DFT results

We ran ωB97M-V/SMD//B3LYP-D4 on F⁻-induced Si–N bond scission in the SiCN model cluster SiF3-N(CH3)2 in water (3 additional explicit water molecules, 1 M etchant, associative mechanism) (remark: this method missed its lab check) and found that its electronic energy of adduct INT3 minus the sum of the electronic energies of the isolated reactants is -172.4 kJ mol⁻¹, its E_elec rel. to isolated reactants (TS4, Si-N breaking) is -120.2 kJ mol⁻¹ and its ΔE_elec of the product complex vs. separated reactants is -168.3 kJ mol⁻¹.
When the aqueous wet-etch step cleaving the Ta-N bond of TaO(OH)2-NHTaO(OH)2 with HO2⁻ as an intact O-O-bonded species, TaO(OH)2-NHTaO(OH)2 representing the oxidised surface of Ta nitride (plus 3 explicit H2O, etchant conc. 1 M, route beginning with attachment of the incoming group to the metal) is calculated with ωB97M-V/SMD//B3LYP-D4 (remark: this method missed its lab check; includes the metal's uptake of water; the metal may hold too few waters; forms with a further bridge, which can be much lower, were left out), the relative electronic energy of intermediate 3 (bond intact, new non-water group bound to the metal) vs. separated reactants is -294.2 kJ mol⁻¹ and the E_elec rel. to isolated reactants (TS4, Ta-N breaking) is -218.5 kJ mol⁻¹.
When the Si–O bond-breaking reaction of the HF2⁻ anion with the hafnium silicate cluster SiF3-OHf(OH)3 in water (3 additional explicit water molecules, 1 M etchant, associative mechanism) is calculated with ωB97M-V/SMD//B3LYP-D4 (remark: this method missed its lab check; includes the metal's uptake of water; the metal may hold too few waters; forms with a further bridge, which can be much lower, were left out), the electronic energy of adduct INT3 minus the sum of the electronic energies of the isolated reactants is -192.4 kJ mol⁻¹, the E_elec rel. to isolated reactants (TS4, Si-O breaking) is -122.6 kJ mol⁻¹ and the ΔE_elec of the product complex vs. separated reactants is -175.3 kJ mol⁻¹.
When the water-phase oxidation of Si-H in SiH(NH2)2-H, a model cluster for hydrogen-rich nitride or for polysilazane, by H2O2 (with 3 extra water molecules treated explicitly, 1 mol L⁻¹ etchant, oxidation via a multistep mechanism) is calculated with ωB97M-V/SMD//B3LYP-D4 (remark: this method missed its lab check), the electronic energy of adduct INT3 minus the sum of the electronic energies of the isolated reactants is -54.0 kJ mol⁻¹, the ΔE_TS4 for 3-fold H transfer vs. separated reactants is -32.0 kJ mol⁻¹, the electronic energy of the fourth intermediate (an adduct) with respect to the isolated reactants is -107.4 kJ mol⁻¹ and the ΔE_elec of the product complex vs. separated reactants is -533.6 kJ mol⁻¹.
When Si nitride Si-N bond cleavage by HF2⁻ (Si(NHSiH3)2(OH)-NHSiH3 cluster, aqueous phase) (3 additional explicit water molecules, 1 M etchant, associative mechanism) is calculated with ωB97M-V/SMD//B3LYP-D4 (remark: this method missed its lab check), the electronic energy of adduct INT3 minus the sum of the electronic energies of the isolated reactants is -79.8 kJ mol⁻¹.
When the aqueous reaction of OH⁻ and N(CH3)4⁺ with Si(OH)2F-NHSiH3 (a model cluster for Si3N4) that breaks the Si–N bond (3 more waters included explicitly, 1 mol dm⁻³ etchant with its components already associated, proceeds associatively) is calculated with ωB97M-V/SMD//B3LYP-D4 (remark: this method missed its lab check), the electronic energy of adduct INT3 minus the sum of the electronic energies of the isolated reactants is -90.0 kJ mol⁻¹, the E_elec rel. to isolated reactants (TS4, Si-N breaking) is -82.0 kJ mol⁻¹ and the ΔE_elec of the product complex vs. separated reactants is -122.9 kJ mol⁻¹.